formula & symmetry & system & theory & remark & result \\
\hline
AlN3Sc2 & P2_1/m, monoclinic & - & WC & doubtful & electron effective mass m* 0.30 mₑ \\
Ga4InSb5 & I-4m2, tetragonal & - & r²SCAN+SOC & - & calculated band gap 0.00 eV \\
CdS3Te2Zn4 & R3m, rhombohedral & (11-20) biaxial strain, ε = +0.75% & PET-OMAD-S (machine-learned potential) & - & strain energy Es 0.833 meV/atom; avg. in-plane stress (+ = tension) 0.754 GPa \\
CdPt5 & P4/mmm, tetragonal & - & vdW-DF-C09 & - & lowest zone-centre optic mode frequency (negative when imaginary) 46.61 1/cm \\